HSE12s gives In$_4$GaAs$_3$Sb$_2$ [R3m, No. 160] (at 1.5 GPa) a theoretical band gap E$_g$ of 0.00 eV.
As measured, GeBi2Te4 (R-3m) has a band gap of 0.23 eV. HSE12+SOC gives GeBi2Te4 [R3m] (remark: doubtful: the gap is so narrow that the bands may be crossed or inverted) a theoretical band gap E$_g$ of 0.03 eV.
HSE06 gives Ni$_3$Ge [I4/mmm, No. 139] a theoretical band gap E$_g$ of 0.00 eV.
As measured, unstrained WSe2 (2H, P63/mmc) has a band gap of 1.2 eV (bulk, indirect). GW (G0W0@HSE06) gives 2H-WSe2 [P63/mmc] (+4.5% biaxial strain in the (0001) plane) a theoretical band gap E$_g$ of 0.95 eV.
r2SCAN predicts that RbAg$_2$RhF$_6$ [R$\bar{3}$, No. 148] has a theoretical band gap E$_g$ of 2.13 eV.
PBE0+SOC gives InGa$_4$Al$_2$As$_7$ [R3m, No. 160] a theoretical band gap E$_g$ of 1.65 eV.
HSE06 predicts that Hf$_2$GeN$_4$ [I$\bar{4}$2d, No. 122] (ε_[001] = +1.2%, uniaxial) has a theoretical band gap E$_g$ of 2.77 eV.
HSE06 predicts that Ag$_3$P$_{11}$ [Cm, No. 8] has a theoretical band gap E$_g$ of 1.48 eV.
r²SCANh predicts that CuC4N2H4Cl2 [C2/m] has a theoretical band gap E$_g$ of 2.35 eV.
HSE06 gives SrAg$_3$Ga$_2$ [P6/mmm, No. 191] a theoretical band gap E$_g$ of 0.00 eV.
DD-RSH-CAM predicts that Na$_7$NbO$_6$ [R3, No. 146] has a theoretical band gap E$_g$ of 6.28 eV.
mBJ predicts that CsScC2S6 [R-3] has a theoretical band gap E$_g$ of 1.95 eV.